Ir(111), with a quarter layer of O in fcc hollows (2×2), surface Ir atom (bonded to H, O and 9 Ir; 1.2 Å below the adsorbate-free surface's top heavy atom) beside reacted B2H6 (split into B2H4 (on Ir and O) and 2 × H (on Ir)), coverage 0.98 per nm² by r2SCAN on r2SCAN+rVV10 geometries (remark: other products may be lower) -> Ir Bader charge (ground state) 0.22 e, Bader atomic charge q(Ir) in the core-hole final state, hole charge counted 0.06 e